DFT results

Crystal; Space group; System; Theory; Superconducting temperature by anisotropic Eliashberg theory in r2SCAN, with any correction for spin-orbit coupling [K]
Sc2ZrC4; P4/mmm; spin-orbit: if heavy; anisotropic Eliashberg theory in r2SCAN; 1.0